Simulation summary

With a dielectric-dependent hybrid + spin-orbit coupling, we obtain for β-Al0.25In0.25Ga1.5O3/β-Al1.5In0.25Ga0.25O3, (010) orientation, at the in-plane lattice constant of β-Al0.5Ga1.5O3 (remark: this method failed a lab check: barrier for holes) a hole barrier from the first layer into the second of 0.237 eV. Calculations on β-Ga2O3/β-Al1.5Ga0.5O3 on β-Al0.5Ga1.5O3(−201) with a dielectric-dependent hybrid + spin-orbit coupling (remark: this method failed a lab check: barrier for holes) yield a hole barrier from the first layer into the second of 0.392 eV. With a dielectric-dependent hybrid + spin-orbit coupling, we obtain for AgNbO3/SrSnO3, (001) orientation, at the in-plane lattice constant of PrScO3 a hole barrier from the first layer into the second of 1.40 eV, a theoretical first layer's gap of 2.21 eV and a theoretical second layer's gap of 4.33 eV. With HSE06 + spin-orbit coupling, we obtain for In0.1875Al0.0625Ga0.75N/AlN on Al0.3125Ga0.6875N(10−10) (remark: this method failed a lab check: barrier for holes) a hole barrier from the first layer into the second of 0.964 eV. Calculations on Al0.3125Ga0.6875N/AlN on AlN(10−10) with HSE06 + spin-orbit coupling (remark: this method failed a lab check: barrier for holes) yield a hole barrier from the first layer into the second of 0.630 eV. Calculations on Ga0.75In0.25N/AlN, (0001) orientation, at the in-plane lattice constant of GaN with HSE06 + spin-orbit coupling (remark: this method failed a lab check: barrier for holes) yield a hole barrier from the first layer into the second of 0.764 eV. With HSE06 + spin-orbit coupling, we obtain for Ge/GaP0.5Sb0.5 on GaAs(110) a hole barrier from the first layer into the second of 0.195 eV, a theoretical first layer's gap of 0.711 eV and a theoretical second layer's gap of 1.06 eV. With HSE06 + spin-orbit coupling, we obtain for Al0.75Ga0.25As0.375P0.625/MgS, (110) orientation, at the in-plane lattice constant of GaAs a hole barrier from the first layer into the second of 2.25 eV, a theoretical first layer's gap of 1.98 eV and a theoretical second layer's gap of 4.53 eV. With a dielectric-dependent hybrid + spin-orbit coupling, we obtain for β-In0.5Ga1.5O3/β-Al0.75In0.25GaO3 on β-In0.25Ga1.75O3(001) (remark: this method failed a lab check: barrier for holes) a hole barrier from the first layer into the second of 0.0884 eV. With HSE06 + spin-orbit coupling, we obtain for Ga0.5625In0.4375As/In0.4375Al0.3125Ga0.25P, (001) orientation, at the in-plane lattice constant of GaAs0.9375P0.0625 a hole barrier from the first layer into the second of 0.826 eV and a theoretical first layer's gap of 0.788 eV. With a dielectric-dependent hybrid + spin-orbit coupling, we obtain for PbTiO3/NaSbO3 on LSAT(001) a hole barrier from the first layer into the second of 2.21 eV, a theoretical first layer's gap of 2.30 eV and a theoretical second layer's gap of 3.64 eV. Calculations on Pb0.5Sr0.5TiO3/NaSbO3, (001) orientation, at the in-plane lattice constant of SrTiO3 with a dielectric-dependent hybrid + spin-orbit coupling yield a hole barrier from the first layer into the second of 2.00 eV, a theoretical first layer's gap of 2.54 eV and a theoretical second layer's gap of 3.31 eV.